DFT results

At the HSE06//r²SCAN+rVV10 level, the reaction HF(g) → F(surface) + 1/2 H2(g) on initially bare InP(110), after adsorbing 12.2 F per nm² (1.47 nm² cell) (remark: r2SCAN+rVV10 missed its lab check on metals; a rebuilt layer, which a real surface needn't reach) shows a mean reaction energy (from zero up to this coverage) of -0.44 eV. According to HSE06//r²SCAN+rVV10, the reaction H(surface) + HF(g) → F(surface) + H2(g) on Si(111), with one H on each top Si atom, after replacing 2.6 H per nm² by F (1.15 nm² cell) (remark: r2SCAN+rVV10 missed its lab check on metals) has a mean reaction energy (from zero up to this coverage) of -0.82 eV and a mean reaction energy (from 0.9 per nm² up to this coverage) of -0.81 eV. According to r²SCAN+rVV10, the reaction N(surface) + 3 HCl(g) → 3 Cl(surface) + NH3(g) on AlN(101̄0), starting from the clean surface, with 4.3 N per nm² each exchanged for 3 Cl (0.93 nm² surface cell) (remark: not checked against measurements; a rebuilt layer, which a real surface needn't reach) has a mean reaction energy (from zero up to this coverage) of -3.75 eV and a mean reaction energy (from 3.2 per nm² up to this coverage) of -1.95 eV. At the RPBE//r²SCAN+rVV10 level, the reaction HF(g) → HF(surface, split or whole) on initially bare wurtzite ZnO(101̄0) slab with 4.5 adsorbed HF per nm² (1.34 nm² surface cell) (remark: not checked against measurements; a rebuilt layer, which a real surface needn't reach) shows a mean reaction energy (from zero up to this coverage) of -1.20 eV and a mean reaction energy (from 3.0 per nm² up to this coverage) of -1.04 eV.